PbNdInCl6 (space group P-31c); r²SCAN+rVV10; ab-plane hole mass 1.5 m₀; effective mass of holes in the c direction 26 m₀
topaz-type Al₂F₂GeO₄; r²SCAN; effective mass of holes in the c direction 1.3 m₀; b-axis hole effective mass 4.1 m₀; hole effective mass along the a axis 5.4 m₀
AuIrTe₂ (space group R-3m); r²SCAN+rVV10; ab-plane hole mass 1.1 m₀; effective mass of holes in the c direction 0.58 m₀
La₂O₅Pt₂ (space group P4₂/m); r²SCAN; ab-plane hole mass 5.2 m₀; effective mass of holes in the c direction 4.8 m₀
C₂₀H₁₂Cl₂HgN₂ (space group P2/c); r²SCAN+rVV10; b-axis hole effective mass 1.2 m₀; hole eff. mass (12° from [10−1]) 24 m₀
AsLa₃O₇ (space group Cmcm); r²SCAN; effective mass of holes in the c direction 4.0 m₀; b-axis hole effective mass 6.8 m₀; hole effective mass along the a axis 14 m₀
C₂₆H₂₈CdN₄O₈ (space group P-1); r²SCAN+rVV10; hole band mass in a direction inclined at 7° to [100] 4.6 m₀; hole effective mass m_h* at 7° from [001] 15 m₀
BeKS₄U (space group P2₁/m); r²SCAN; b-axis hole effective mass 0.21 m₀; hole effective mass along the a axis 0.31 m₀; hole effective mass m_h* normal to the (001) plane 9.9 m₀
O₄PdZn₂ (space group P4₁22); r²SCAN; ab-plane hole mass 9.5 m₀; effective mass of holes in the c direction 3.3 m₀
MnGa2TeS3 (space group P1); r²SCAN; hole effective mass m_h* at 13° from [001] 0.95 m₀; hole effective mass at 24° from the normal to the ac plane 4.7 m₀; hole effective mass at 7° from the normal to the bc plane 11 m₀
BaCaAsF (space group P4/nmm); r²SCAN+rVV10; ab-plane hole mass 3.1 m₀
SrTaO2N (space group Ima2); r²SCAN; hole effective mass along the a axis 0.24 m₀; b-axis hole effective mass 1.3 m₀; effective mass of holes in the c direction 12 m₀
Na2CaMnBr6 (space group R3); r²SCAN+U+rVV10; ab-plane hole mass 26 m₀; effective mass of holes in the c direction 29 m₀
Br₂F₄Rb₂Sn (space group I4/mmm); r²SCAN+rVV10; ab-plane hole mass 3.5 m₀; effective mass of holes in the c direction 1.5 m₀
CrNaS₄Ti (space group Cm); r²SCAN; effective mass of holes in the c direction 0.36 m₀; b-axis hole effective mass 0.96 m₀; effective hole mass m_h along the reciprocal axis a* 36 m₀
Ca3Cd3PdO8 (space group R-3m); r²SCAN; ab-plane hole mass 1.4 m₀; effective mass of holes in the c direction 1.9 m₀